Q: What does DFT (r2SCAN) give for φ-AgIn2 (I4/mcm, No. 140)?
A: The density of states within about 0.2 eV of the Fermi level is 0.395 states/eV per atom.

Task: estimate the DFT-PBE result for B2 RuAl.
Answer: density of states within about 0.2 eV of the Fermi level 0.766 states/eV per atom and mean Fermi velocity 5.735 10⁵ m/s

Task: estimate the DFT (LDA) result for CaMoS2Cl (I-4m2, No. 119).
Answer: density of states within about 0.2 eV of the Fermi level 0.566 states/eV per atom

Task: estimate the DFT-PBEsol result for RuRhAl2 (P4/mmm, No. 123).
Answer: density of states within about 0.2 eV of the Fermi level 0.409 states/eV per atom and mean Fermi velocity 5.482 10⁵ m/s

Task: estimate the DFT (LDA) result for a (11-20)-oriented surface of Zr2CS MAX phase (P63/mmc, No. 194) (5.1 Å thin film).
Answer: density of states within about 0.2 eV of the Fermi level 0.477 states/eV per atom

Q: What does rev-vdW-DF2 give for a (10-10)-oriented surface of AuCuSn2 (P-3m1, No. 164) (3.7 Å thin film)?
A: The density of states within about 0.2 eV of the Fermi level is 0.567 states/eV per atom.

Task: estimate the PBE+D3(BJ) result for a thin (110)-oriented layer of Cu (~11 Å thick, outermost Cu replaced by Sb).
Answer: density of states within about 0.2 eV of the Fermi level 0.305 states/eV per atom

Q: What does DFT (r2SCAN) give for a (001)-oriented surface of monoclinic CuF2 (7.0 Å thin film)?
A: The density of states within about 0.2 eV of the Fermi level is 0.635 states/eV per atom.